{"formula": "NiZnBa2O5", "sg": "No. 187", "xc": "r²SCAN+U", "volume [Å³ per atom]": 15.2}
{"formula": "Al2Ba3As4", "sg": "No. 15", "xc": "r²SCAN+rVV10", "formation energy [eV per atom]": -1.18}
{"formula": "Mg3CdS4", "sg": "P-43m", "xc": "r2SCAN", "formation energy [eV per atom]": -1.44}
{"formula": "LiSbF6", "sg": "No. 148", "xc": "r2SCAN", "electronic permittivity by r2SCAN": 2.03}
{"formula": "Hf6ScLu7N14", "sg": "No. 148", "xc": "PBEsol", "formation energy [eV per atom]": -1.98}
{"formula": "Ta6AuC4Sb", "sg": "Pmmn", "xc": "r2SCAN", "density [g/cm³]": 14.63, "cohesive energy [eV/atom]": 7.54, "states at Fermi level [per eV per atom]": 0.227}
{"formula": "Ag2S", "sg": "No. 63", "case": "H at an interstitial site", "xc": "the study of a defect in HSE06 (with r²SCAN's lattice and size correction)", "defect's donor level by HSE06, below the conduction-band bottom [eV]": 0.57, "defect's acceptor level by HSE06, above the valence-band top [eV]": 1.48, "defect's deepest level by HSE06, from the nearer band edge [eV]": 0.57, "formation energy of interstitial H⁺ at the valence-band top, from H2 gas, by HSE06 [eV]": 0.48}
{"formula": "CuAl2PN4", "sg": "I-42m", "case": "(213) surface", "xc": "r2SCAN", "remark": "may be polar", "surface energy [J/m²]": 2.52}
{"formula": "high-temperature YBO3", "sg": "No. 15", "xc": "PBEsol, at the ground state's structure", "estimated depth of Ce³⁺'s 5d level below the conduction band [eV]": 0.74}
{"formula": "(116) Al4GaNiCoZr surface", "sg": "No. 107", "xc": "r2SCAN", "surface energy [J/m²]": 1.78}
{"formula": "AlNi2Si", "sg": "No. 194", "xc": "r2SCAN", "volume [Å³ per atom]": 12.0}
{"formula": "Sr3Bi4O9", "sg": "P1", "xc": "HSE06", "calculated band gap [eV]": 3.16}